At the HSE06 level, Ag at the Si position in 4H-silicon carbide (Wyckoff 2b site, 4-fold coordinated by C, mean neighbour distance 1.89 Å) shows an emission width at 300 K (electron capture at charge 0) of 0.34 eV.
According to DD-RSH-CAM, interstitial Fe in zinc-blende AlP (F-43m) (remark: a lower state may be missing; this method missed its lab check on levels) has an emission width at 300 K (hole capture at charge +1) of 0.30 eV.
At the DD-RSH-CAM level, Sn at the B position in h-boron nitride (remark: this method missed its lab check on levels) shows an emission width at 300 K (electron capture at charge +1) of 0.88 eV.
At the DD-RSH-CAM level, F at the O position in ordered Hf₀.₅Zr₀.₅O₂ (P2₁) (ordered alloy, Wyckoff position 2a, neighbors: 2 Zr + 1 Hf + 1 O, mean distance 2.21 Å) (remark: a charge may not be stable; this method missed its lab check on levels) shows an emission width at 300 K (hole capture at charge 0) of 0.67 eV.
At the HSE06 level, B on Si's site in HfSiO4 (I41/amd) (remark: a charge may not be stable; not checked against measurements) shows an emission width at 300 K (electron capture at charge 0) of 0.83 eV.
According to DD-RSH-CAM, Mo at an interstitial site in 3C-gallium(III) phosphide (remark: a lower state may be missing; this method missed its lab check on levels) has an emission width at 300 K (electron capture at charge +1) of 0.23 eV.
According to DD-RSH-CAM, Ge at the Zn position in ZnTe (zinc telluride) (F4̄3m) has an emission width at 300 K (electron capture at charge +1) of 0.33 eV.
At the HSE06 level, Mg at the Al position in alpha-aluminium fluoride (R3̄c) (remark: a lower state may be missing; not checked against measurements) shows an emission width at 300 K (electron capture at charge 0) of 1.11 eV.